- cubic boron nitride, hydrogen interstitial defect, charge 0, spin 1/2, about C3v symmetry, nucleus: B with 4 N at 1.52 to 1.57 Å, 3.04 Å from the atom with the most spin, mean of 3 alike: DFT-HSE06 (remark: in a test radical the isotropic part was over 25% off the all-electron value) isotropic component of the boron-11 hyperfine interaction -4.18 MHz, axial part b of the boron-11 hyperfine tensor (where A∥ = a + 2b) 1.05 MHz
- 3C-carborundum, boron substitutional on carbon, 3C polytype, charge 0, spin 1/2, about C1 symmetry, nucleus: B with 4 Si at 1.92 to 2.02 Å, part of the defect and with the most spin: PBEsol on HSE06 geometries isotropic component of the boron-11 hyperfine interaction 10.4 MHz, axial part b of the boron-11 hyperfine tensor (where A∥ = a + 2b) 16.7 MHz, ¹¹B quadrupolar coupling constant CQ 1.69 MHz, Voronoi atomic spin population ρ 0.244 electrons